{"compound": "Cs₂YbCl₄", "space_group": "No. 139", "system": "neutral vacancy on the chlorine sublattice (V(Cl)) (next to 1 Yb), 35 atoms/cell", "method": "HISS", "computed E_LUMO − E_HOMO [eV]": 0.852, "net spin magnetisation per cell [μ_B]": 1, "largest atomic spin magnetic moment [μ_B]": 0.020}
{"compound": "Sr₂CuO₂Cl", "space_group": "No. 166", "system": "oxygen-site fluorine (F(O)), 1 out of 8", "method": "HSE06", "computed E_LUMO − E_HOMO [eV]": 1.404, "net spin magnetisation per cell [μ_B]": 1, "largest atomic spin magnetic moment [μ_B]": 0.199}
{"compound": "Sn₂Ge₅Se₃Te₄", "space_group": "No. 1", "system": "neutral vacancy on the selenium sublattice (V(Se)) (4-fold site), 28 atoms/cell", "method": "WC", "computed E_LUMO − E_HOMO [eV]": 0.000}
{"compound": "GaAl₅Sb₆", "space_group": "No. 25", "system": "neutral vacancy on the antimony sublattice (V(Sb)) (site 4 of 4), 48 atoms/cell", "method": "PBEsol", "computed E_LUMO − E_HOMO [eV]": 0.000}
{"compound": "NaIBr3", "space_group": "P-1", "system": "S substituting for Br (3-fold site), 1 in 18", "method": "HSE06", "computed E_LUMO − E_HOMO [eV]": 1.335, "net spin magnetisation per cell [μ_B]": 1, "largest atomic spin magnetic moment [μ_B]": 0.487}
{"compound": "InGaPAs", "space_group": "P2", "system": "neutral In-on-As antisite (site 2 of 2), 24-atom cell", "method": "MS1", "computed E_LUMO − E_HOMO [eV]": 0.000}
{"compound": "barium indate", "space_group": "No. 123", "system": "indium-site germanium (Ge(In)), Ge doping level: 12.5%", "method": "WC", "computed E_LUMO − E_HOMO [eV]": 0.000}
{"compound": "pyrite-type palladium pernitride", "space_group": "No. 205", "system": "neutral vacancy on the nitrogen sublattice (V(N)), 48 atoms/cell", "method": "HSE06", "computed E_LUMO − E_HOMO [eV]": 0.000}
{"compound": "Ga4As3Bi", "space_group": "P-43m", "system": "Ge substituting for As, 1 in 12", "method": "vdW-DF2", "computed E_LUMO − E_HOMO [eV]": 0.000}
{"compound": "In3Ga3As2Sb4", "space_group": "Pmm2", "system": "Ge substituting for Ga (site 1 of 3), 1 in 6", "method": "HSE06", "computed E_LUMO − E_HOMO [eV]": 0.000}
{"compound": "In₆GaAs₂Sb₅", "space_group": "No. 8", "system": "neutral antimony antisite on the arsenic site (Sb(As)) (next to 1 Ga and 3 In), 42 atoms/cell", "method": "HSE06", "computed E_LUMO − E_HOMO [eV]": 0.000}
{"compound": "Zn3V2O8", "space_group": "Cmce", "system": "Ag substituting for Zn (site 2 of 2), 1 in 6", "method": "PBEsol", "computed E_LUMO − E_HOMO [eV]": 0.118}
{"compound": "rock-salt tin(II) selenide", "system": "tin-site lead (Pb(Sn)), 1 out of 16", "method": "LAK", "remark": "doubtful: the k-points may have missed a band edge, or a crossing of bands", "computed E_LUMO − E_HOMO [eV]": 0.000}
{"compound": "BaPdI₄O₁₂", "space_group": "No. 1", "system": "oxygen-site fluorine (F(O)) (site 4 of 12), F doping level: 8.33%", "method": "WC", "computed E_LUMO − E_HOMO [eV]": 0.431}
{"compound": "rhombohedral BiAlO₃", "space_group": "No. 161", "system": "bismuth-site erbium (Er(Bi)), 1 out of 8", "method": "r²SCANh", "computed E_LUMO − E_HOMO [eV]": 4.185, "net spin magnetisation per cell [μ_B]": 3, "largest atomic spin magnetic moment [μ_B]": 2.975}
{"compound": "SnGe₁₁", "space_group": "No. 115", "system": "neutral vacancy on the germanium sublattice (V(Ge)) (site 1 of 6), 24 atoms/cell", "method": "r²SCAN", "computed E_LUMO − E_HOMO [eV]": 0.000}